Computed values

## Sb2Te2Se on SnS2
r²SCAN+rVV10 results
binding energy between the layers: 13.6 meV/Å^2
interlayer spacing: 3.50 angstrom
interface dipole (ID): -0.158 eV